zircon-type hafnium(IV) silicate, nickel dopant on a hafnium site (Ni_{Hf}), net spin 2 μB at charge 0 and 3 μB at charge -1 by HISS (remark: this method missed its lab check) → transition level above valence band (0/-1) 1.99 eV, transition level below conduction band (0/-1) 6.21 eV
HfZrO4 [Pc], F on O's site next to Y on Zr's site, an ordered alloy, in its lowest form at each charge by DD-r2SCAN (remark: not checked against measurements) → transition level above valence band (0/-2) 5.89 eV, pressure coefficient of the transition level's height above the valence band (0/-2) 13 meV/GPa, pressure coefficient of the transition level's depth below the conduction band (0/-2) 0 meV/GPa
Al8SbAs7 [F-43m], K on Al's site, an ordered alloy, on the 16e site with 4 As neighbours at a mean 2.48 Å by DD-RSH-CAM → transition level above valence band (-1/-2) 1.26 eV, transition level below conduction band (-1/-2) 0.52 eV
an extra Pt atom in amorphous Si3N4, mean over cells' lowest sites by DD-PBE0 on r2SCAN geometries (remark: not checked against measurements; a learned potential made the glass; the guest binds to a flaw of the glass in some cells) → transition level above valence band (+2/0) 1.63 eV